Simulation summary

gaseous Rh(Me-amd)(C2H4) (name: (N,N'-dimethylacetamidinato)(ethylene)rhodium) was studied in ωB97X-D3(BJ), where its shortest Rh-N distance (center to ligand) equals 1.985 Å, its longest Rh-N distance (center to ligand) equals 2.097 Å, its Rh-C distance (center to ligand) equals 2.078 Å, its smallest C2H4-Rh-N angle equals 105 degrees, its largest C2H4-Rh-N angle equals 169 degrees and its N-Rh-N angle equals 65 degrees.
Within ωB97X-D3(BJ), gaseous Rh(Me-amd)2⁺ (singlet, cation of: bis(N,N'-dimethylacetamidinato)rhodium) (remark: a ground state's spin is unsure) is found to have a shortest Rh-N distance (center to ligand) of 1.943 Å, a longest Rh-N distance (center to ligand) of 2.031 Å, a smallest N-Rh-N angle of 65 degrees and a largest N-Rh-N angle of 179 degrees.